Sn4AsF4Cl (space group No. 8), +2% equibiaxial strain in (010) | vdW-DF2 | calculated direct band gap 0.755 eV
ZrSi5N8 (space group No. 82), +0.8% axial strain in the [100] direction | GFN1-xTB (tight binding) | calculated direct band gap 1.899 eV